First-principles data

crystal; case; functional; remark; ΔE_rxn (separated reactants → adsorbed products) [eV]; energy of the separated products relative to the separated reactants [eV]; desorption energy of the gaseous by-product [eV]
monoclinic HfO2(001) after amination to coverages of 3.8 nm⁻² bridging NH2 and 3.8 nm⁻² bridging OH; reaction Mo(CO)6 → Mo(CO)5* + CO, 1.06 nm² supercell; rev-vdW-DF2//r2SCAN+rVV10; "not checked against measurements; the slab has a lower form"; 0.40; 0.61; 0.21